DFT results

[r²SCAN+rVV10] Bi2GaCa2 [Cmc2_1]: density of states at the Fermi level = 0.14 per eV per atom
[r²SCAN+rVV10] La4SiBiN [Cmcm]: density of states at the Fermi level = 0.53 per eV per atom
[r2SCAN meta-GGA] Pd4Zr2HfAs4 [Pm]: density of states at the Fermi level = 0.10 per eV per atom
[r2SCAN meta-GGA] Sc4C2Bi [R-3m]: density of states at the Fermi level = 0.30 per eV per atom
[r2SCAN meta-GGA] Al3Cu2FeZrHf2 [Amm2]: density of states at the Fermi level = 0.69 per eV per atom
[r2SCAN meta-GGA] Hf4SiC2S [P-6m2]: density of states at the Fermi level = 0.38 per eV per atom
[r2SCAN meta-GGA] AlMg22La6 [Fm-3m]: density of states at the Fermi level = 0.84 per eV per atom
[r2SCAN meta-GGA] Mg4PdBi [C2/c]: density of states at the Fermi level = 0.32 per eV per atom
[r2SCAN meta-GGA] Sc2RhSi3 [Cm]: density of states at the Fermi level = 0.57 per eV per atom
[r2SCAN meta-GGA] Ni3Cu2Al3 [P-1]: density of states at the Fermi level = 0.41 per eV per atom
[r2SCAN meta-GGA] GaZn3Ag4Sr2 [P-4m2]: density of states at the Fermi level = 0.41 per eV per atom
[r2SCAN meta-GGA] Rh2Mg2SrB [P4/mmm]: density of states at the Fermi level = 0.45 per eV per atom